First-principles data

* Ge(001)-(2×1):H, reaction SnH4(g) + H* → SnH3* + H2(g) (exchange with a surface group; the two bonds swap partners) at a surface Ge atom, 2.56 nm² supercell: r2SCAN+rVV10 length of the new Sn-Ge bond in the product 2.61 Å